DFT results

1. InGaO3 II, uniaxial strain ε = -1.5% along [11-20]: r²SCAN E_strained − E_unstrained 1.607 meV/atom, uniaxial stress (+ tensile, − compressive) -3.005 GPa
2. Sc3Te2Se in P-3m1, uniaxial strain ε = -1.5% along [0001]: MACE-MPA-0 (machine-learned potential) E_strained − E_unstrained 0.891 meV/atom, uniaxial stress (+ tensile, − compressive) -0.790 GPa